DFT results

tetragonal Rb2MoOCl5 [#107], biaxial ε∥ = +1%, (110) plane
functional: SevenNet-l3i5 (machine-learned potential)
volume per atom: 29.7 Å³/atom

CoPtZnO4 [Imma]
functional: DFT (r2SCAN)
total magnetic moment per atom: 0.43 μB per atom

monoclinic BeCdHgS3 [#8]
functional: DFT (PBEsol)
directionally averaged hole effective mass (harmonic mean): 0.337 m0
Hill shear modulus: 25.58 GPa
aggregate Young's modulus Y (VRH): 68.35 GPa
νH: 0.336
speed of sound (longitudinal, polycrystalline): 4.315 km/s

tetragonal Ti6CrWFe4 [#139]
functional: PET-OMat-S (machine-learned potential)
K0: 169 GPa